Calculated properties

We ran optB88-vdW//rev-vdW-DF2 on the reaction Ru(CH2CHCH2)* + H* → Ru* + CH3CHCH2* on Ru(0001) (remark: this method puts whole depositions too far uphill) and found that its ΔE_rxn (species adsorbed separately) is 0.36 eV.